DFT results

PBEsol on HSE06 geometries predicts that a defect pair of B incorporated on the C sublattice and Cl incorporated on the C sublattice in 4H-SiC (4H polytype, charge -1, spin 1/2, on the hexagonal site of C and the quasi-cubic site of C, about C1 symmetry, nucleus: Si with 4 C at 1.89 to 1.90 Å and 1 Si at 2.65 Å, 2.65 Å from the atom with the most spin) (remark: the isotropic part lacks core polarization) has an isotropic hyperfine interaction with the ²⁹Si nucleus of -24.9 MHz and a b(²⁹Si) (A∥ = a + 2b) of -1.34 MHz.